Computed values

| crystal | space group | functional | result |
|---|---|---|---|
| triclinic Mn2K3F9 | No. 1 | PBE+U | largest spin moment on one atom 3.810 μB |
| trigonal Ta3B2Si | No. 164 | PET-OMAD-S (machine-learned potential) | lowest optical phonon at the zone centre (negative if imaginary) 82.57 cm⁻¹ |
| TiTa | R-3m | PBEsol | density 10.90 g/cm³; mean distance to the nearest neighbour 2.907 Å; lattice constant a 2.913 Å; lattice constant c 14.23 Å; shortest distance from Ti to another atom 2.907 Å |
| monoclinic Ti2ZrHfSi4 | No. 6 | r²SCAN | density of states within about 0.2 eV of the Fermi level 0.265 states/eV per atom |